Computed values

r2SCAN molecular dynamics gives one impact of a neutral 25 eV Br atom on rearranged form of bare β-Si3N4(0001) (incident along the normal, on a line that passes 1.78 Å from N 0.8 Å below the top and 0.46 Å from Si 1.9 Å below the top, slab at 0 K) (remark: one trajectory, not a mean) a maximum depth d_max of Br below the topmost host atom (negative above it) of 0.88 angstrom, a closest approach d_min of the incident particle to any N atom of 2.04 angstrom, a closest approach d_min of the incident particle to any Si atom of 1.69 angstrom, an energy of the most energetic Si recoil in the target of 5.94 eV and an energy of the most energetic N recoil in the target of 3.17 eV. DFT (r2SCAN) predicts that O on N's site next to a vacancy of Ga in wurtzite GaN (P63mc) (net spin 2 μB at charge 0 and 1 μB at charge -1) (remark: the spin is unsure; this method missed its lab check) has a (-/0) thermodynamic transition level above the valence band edge of 0.98 eV and a (-/0) thermodynamic transition level below the conduction band edge of 1.38 eV. DFT (LDA) predicts that strontium and tantalum co-doped tetragonal-phase ZrO₂ (P42/nmc), at 6.25% and 12.5% of cation sites, respectively (stress-free, Zr₂₆Ta₄Sr₂O₆₄ SQS supercell, one configuration) (remark: not checked against measurements) has a smallest pseudocubic lattice constant of 5.051 angstrom, an intermediate edge length of the pseudocubic cell of 5.065 angstrom and a longest pseudocubic lattice constant of 5.123 angstrom. LAK on r2SCAN geometries predicts that an O atom (bonded to 1 In and 2 Ga; 3.34 Å from the defect) at an O vacancy holding two H (charge +2; as one H on metal and a hydroxyl; the missing O was bonded to 3 Ga; nearest metals Ga at 1.8 Å, Ga at 2.3 Å, Ga at 2.7 Å, Ga at 3.0 Å and Ga at 3.0 Å) in amorphous In-Ga-O with In:Ga = 1:2 (remark: such values missed their lab check; a learned potential made the glass) has an electric quadrupole coupling constant C_Q of the O-17 nucleus of 4.83 MHz. r2SCAN-D4//ωB97X-D3(BJ) gives the gas-phase reaction GeH₂F₂ + HF → GeHF₃ + H₂ (remark: the same calculation in ωB97M-V missed its lab check on activation energies) a H(TS) − H(separated reactants) at 298 K on the singlet (S = 0) surface of 112.5 kJ/mol. DFT (r2SCAN) gives the complex formed by a phosphorus dopant on a silicon site and a missing germanium atom in zinc-blende SiGe (atomically ordered alloy, net magnetization 0 μB/cell (q = -1), 1 μB/cell (q = -2)) (remark: the same atoms are lower as another defect; one charge would lose its carrier to a band; such barriers missed their lab check, and real ones can be far lower) an Eb,n (classical, CC diagram, q = -1 before capture) of 0.06 eV and a ΔEb for e⁻ capture (Marcus), initial charge state -1 of 0.05 eV. DFT (r2SCAN) predicts that an O atom (bonded to 2 Ga and 1 Zn; 1.74 Å from the defect) at interstitial H (charge -1; as a hydroxyl; nearest metals Zn at 2.4 Å, Zn at 2.5 Å, Ga at 2.6 Å, Ga at 2.7 Å and Zn at 2.7 Å) in amorphous Ga-Zn-O with Ga:Zn = 1:1 (remark: such values missed their lab check; a learned potential made the glass; metals trap two of the electrons; includes a lasting rearrangement of the glass; the sign means little, as η is near 1) has an electric quadrupole coupling constant C_Q of the O-17 nucleus of -4.46 MHz and an asymmetry parameter η of the electric field gradient tensor of 0.91. BEEF-vdW on rev-vdW-DF2 geometries predicts that an ordered monolayer of the carboxylic acid C11H5F17O2 (R-COOH → RCOO* + ½ H2, R = 1H,1H,2H,2H-perfluorodecyl) on (111) face of bare rhodium (surface density 2.3 molecules per nm², 1 in each cell) (remark: not checked against measurements) has an energy change per molecule on reaction of the gas with the uncoated surface (negative if energy is released) of -1.24 eV and a WF of the uncoated surface of 5.36 eV. r2SCAN-D4//ωB97X-D3(BJ) predicts that gaseous MnCp(CO)2(NH3)⁺ (doublet, cation of: amminedicarbonyl(cyclopentadienyl)manganese) has an electronic energy of the sextet relative to the doublet of 1.53 eV. DD-PBE0 + transition-state theory with r2SCAN prefactors predicts that H interstitial in amorphous In-Ga-Zn-O (In:Ga:Zn = 5:1:6) (realization no. 2 of the 162-atom cell) (remark: a learned potential made the glass; the activation energy is too high, to judge by measurements) has an Arrhenius pre-exponential of the diffusivity as log10(D0 in cm²/s), q = +1, T = 100–400 °C of -2.1. LAK on r2SCAN geometries gives an O atom (bonded to 1 In, 1 Ga and 1 Zn; 3.46 Å from the defect) at an O vacancy (charge 0; the missing O was bonded to 2 Ga and 1 Zn; nearest metals Ga at 1.5 Å, Zn at 1.8 Å, In at 2.5 Å, Ga at 3.0 Å and Zn at 3.2 Å) in amorphous mixed oxide of indium, gallium and zinc in the atomic proportions 2:3:1 (remark: such values missed their lab check; a learned potential made the glass; the sign means little, as η is near 1) an electric quadrupole coupling constant C_Q of the O-17 nucleus of -2.98 MHz. DFT-PBEsol predicts that Al₀.₆₇Sc₀.₃₃N:Hf,C (rock salt, Hf cation fraction 4.17%, C anion fraction 4.17%) (stress-free, Al₃₀Sc₁₆Hf₂C₂N₄₆ SQS supercell, one configuration) (remark: the same calculation in HSE06 missed its lab check) has a computed energy band gap (counting any defect levels) of 0.86 eV.